DFT results

compound  space group  case  observed  theory  remark  result
Zr2Co3Si4  Cmce  (110) surface, 4.8 Å film  -  DFT (r2SCAN)  -  density of states N(E) averaged over approximately EF ± 0.2 eV 0.711 states/eV per atom
BeCdSe2  Pna21, no. 33  Bi incorporated on the Se sublattice (Bi_Se) (site 1 of 2), 1 in 16  -  r2SCAN+D3(BJ)-ATM  -  total spin moment ms of the cell 1 μ_B; maximum local spin moment 0.198 μ_B
Na2AuSb  Cmcm  As substituting for Sb, 1 in 8  -  HLE16  -  computed largest Eg near the Fermi energy 1.323 eV; computed gap between the highest occupied and lowest unoccupied levels 1.323 eV
Sc3Ru2In3  P31m  -  -  hybrid DFT (HSE06)  -  density of states N(E) averaged over approximately EF ± 0.4 eV 0.529 states/eV per atom
ScHfCu  I4mm  (110) surface, 4.4 Å film  -  hybrid DFT (HSE06)  -  vacuum work function 3.40 eV
K2NaZnF6  Fm-3m  (110) surface, 11.7 Å film  -  DFT (r2SCAN)  -  average nearest-neighbor distance 2.124 angstrom; slab thickness between the outermost nuclei 11.07 angstrom; smallest interatomic separation 1.878 angstrom
TiMo8  C2/m, no. 12  (0 1 0) slab, 4.4 Å film  -  hybrid DFT (HSE06)  -  computed bandgap energy 0.00 eV
TiIrCoSi  F-43m, no. 216  Mg incorporated on the Ti sublattice (Mg_Ti), 25% Mg  -  hybrid DFT (HSE06)  not the ground state  computed largest Eg near the Fermi energy 0.260 eV; computed gap between the highest occupied and lowest unoccupied levels 0.000 eV; total spin moment ms of the cell 6 μ_B; maximum local spin moment 1.641 μ_B
Mg4Rh5Ge  P4/mmm, no. 123  (1 1 0) slab, 4.3 Å film  -  hybrid DFT (HSE06)  doubtful: it includes the strain energy of another functional's geometry  surface energy γ 1.65 J m-2
Sc8AsP3Se4  R-3m, no. 166  -  -  DFT (r2SCAN)  -  mass per unit volume 4.412 g/cm³; average nearest-neighbor distance 2.662 angstrom; lattice parameter a 7.617 angstrom; unit-cell parameter c 18.95 angstrom; As–neighbour distance averaged over the 6 closest atoms 2.663 angstrom; P–neighbour distance averaged over the 6 closest atoms 2.617 angstrom
Mn2CoAl  F-43m, no. 216  W incorporated on the Co sublattice (W_Co), 1 in 8  -  DFT (r2SCAN)  doubtful  computed gap between the highest occupied and lowest unoccupied levels 0.000 eV
ordered Cd0.6Hg0.2Zn0.2S  P1, no. 1  -  -  rev-vdW-DF2  -  computed largest Eg near the Fermi energy 0.653 eV; computed gap between the highest occupied and lowest unoccupied levels 0.653 eV
Mg3Y3PdCuGa  P3  neutral Y interstitial, 27-atom cell  -  DFT (r2SCAN)  -  largest displacement magnitude among host-lattice atoms 0.967 angstrom
ZnPbF6  R-3, no. 148  Ga incorporated on the Zn sublattice (Ga_Zn), 1 in 4  -  DFT (r2SCAN)  -  lattice parameter a 5.189 angstrom; unit-cell parameter c 14.35 angstrom; doped-site bond distance d_avg, averaged over the 6 nearest neighbours 1.897 angstrom; ΔV_atom/V_atom 0.874 %
ordered BaHf0.5Zr0.25Ti0.25S3  I4mm, no. 107  -  -  SevenNet-l3i5 (machine-learned potential)  -  formation energy from the elements -1.77 eV/atom
A15 Mo3Ge  -  Ni incorporated on the Ge sublattice (Ni_Ge), 1 in 8  -  DFT-LDA  -  density of states N(E) averaged over approximately EF ± 0.4 eV 0.518 states/eV per atom
MoRu3Si2  P4/mmm  (110) surface, 8.1 Å film  -  DFT (PBEsol)  -  vacuum work function 4.85 eV
YbAuSb  P63mc, no. 186  -  -  hybrid DFT (HSE06)  -  density of states N(E) averaged over approximately EF ± 0.2 eV 0.053 states/eV per atom
ordered Hg0.25Zn0.75S0.75Te0.25  P3m1, no. 156  (11-20) slab, 6.0 Å film  -  PET-OMat-S (machine-learned potential)  -  surface energy γ 0.19 J m-2
Ti3B2  P4/mbm, no. 127  neutral vacancy on the Ti sublattice (V_Ti) (12-fold site), 30-atom cell  -  DFT (r2SCAN)  -  density of states N(E) averaged over approximately EF ± 0.4 eV 0.818 states/eV per atom
TaRuCoZn  F-43m  Fe substituting for Ru, 1 in 8  -  DFT (PBEsol)  -  substitution energy E_sub 0.38 eV
Hf6Zr2N  Fm-3m, no. 225  neutral vacancy on the Zr sublattice (V_Zr), 36-atom cell  -  MS1  -  density of states N(E) averaged over approximately EF ± 0.4 eV 1.002 states/eV per atom
delafossite silver indium oxide  -  Cr incorporated on the Ag sublattice (Cr_Ag), 7.69% Cr  undoped AgInO2 (R-3m): band gap = 2.0 eV  hybrid DFT (HSE06)  doubtful  computed largest Eg near the Fermi energy 0.676 eV
TaO2F  Ima2  W substituting for Ta, 1 in 8  -  DFT (r2SCAN)  doubtful: it includes the strain energy of another functional's geometry  substitution energy E_sub 3.61 eV